r2SCAN+U+rVV10 run on NiFe2Cl8 (nickel iron chloride) [C2/m] finished: volume = 24.7 Å³/atom